Computed values

| Compound | Space group | Case | Functional | Result |
|---|---|---|---|---|
| PbSb2O6 | P-31m | - | r2SCAN meta-GGA | lattice thermal conductivity along a at 300 K by the Boltzmann equation in r2SCAN 7.12 W/(m K); lattice thermal conductivity along b at 300 K by the Boltzmann equation in r2SCAN 7.12 W/(m K); lattice thermal conductivity along c at 300 K by the Boltzmann equation in r2SCAN 2.54 W/(m K); free path beyond which half of the heat is carried at 300 K by the Boltzmann equation in r2SCAN 10.7 nm; mean lattice thermal conductivity with one isotope of each element at 300 K by the Boltzmann equation in r2SCAN 5.62 W/(m K); share of the heat-carrying phonons' scattering that is by four-phonon collisions at 300 K by the Boltzmann equation in r2SCAN 13.1 % |
| zinc aluminate | R$\bar{3}$ | (10$\bar{1}$1)-oriented surface | r2SCAN meta-GGA | surface energy 1.6 J/m2 |
| rhodium tin antimonide (Rh$_{4}$SnSb$_{12}$) | Im$\bar{3}$ | - | r2SCAN meta-GGA | formation energy -0.3 eV/atom |
| Sc3NCl3 | R-3 | - | r²SCAN+rVV10 | density 3.24 g/cm³; energy above competing phases 28 meV/atom; cohesive energy 5.18 eV/atom; states at Fermi level 0.33 per eV per atom |